## MgO(100) with a Zr3O(0001) overlayer
r2SCAN+rVV10 results
remark: this method failed a lab check: work of separation
work of separation: 1.33 J/m²

## K2Se(110) with a trigonal Si3N4(10-10) overlayer
r2SCAN+rVV10 results
work of separation: 2.04 J/m²
minimum atom–atom distance between film and substrate: 2.25 angstrom
interface dipole: 2.38 eV

## P21 HfZrO4(001) [ferroelectric hafnia (100)] on Fm-3m RbBr(100)
r2SCAN+rVV10 results
work of separation: 0.504 J/m²
minimum atom–atom distance between film and substrate: 2.91 angstrom
interface dipole: 1.79 eV

## P42/mnm TiO2(110) on F-43m GaN(110), fit 2
r2SCAN+rVV10 results
work of separation: 0.482 J/m²
minimum atom–atom distance between film and substrate: 2.08 angstrom
interface dipole: -0.690 eV

## SnSe(100) [Pnma] with a Li2Te(111) overlayer
r2SCAN+rVV10 results
work of separation: 0.366 J/m²
minimum atom–atom distance between film and substrate: 2.77 angstrom
interface dipole: -0.295 eV

## MnIr(112) with an Au(111) overlayer
r2SCAN+rVV10 results
work of separation: 3.21 J/m²
minimum atom–atom distance between film and substrate: 2.61 angstrom
Φ(Au) − Φ(MnIr): 0.841 eV

## InGaZnO4(11-20) with an As2S3(010) overlayer
r2SCAN+rVV10 results
work of separation: 0.512 J/m²
minimum atom–atom distance between film and substrate: 1.77 angstrom
interface dipole: 0.442 eV

## ZnTe(100) with a BiOCl(001) overlayer
r2SCAN+rVV10 results
work of separation: 0.201 J/m²
minimum atom–atom distance between film and substrate: 3.22 angstrom
interface dipole: -0.353 eV

## KZnF3(100) with a TiSi2(010) [Cmcm] overlayer
r2SCAN+rVV10 results
remark: this method failed a lab check: work of separation
work of separation: 1.39 J/m²

## cubic ZrO2(111) with a MgI2(0001) overlayer
r2SCAN+rVV10 results
work of separation: 0.247 J/m²
minimum atom–atom distance between film and substrate: 3.32 angstrom
interface dipole: -0.0681 eV

## hexagonal GaN(10-10) with an AlGaN2(010) [wurtzite (10-10)] overlayer
r2SCAN+rVV10 results
work of separation: 4.11 J/m²
minimum atom–atom distance between film and substrate: 1.94 angstrom
interface dipole: -0.120 eV

## AlSb(111)B with a MoSi2(110) overlayer, fit 3
r2SCAN+rVV10 results
remark: this method failed a lab check: work of separation
work of separation: 1.79 J/m²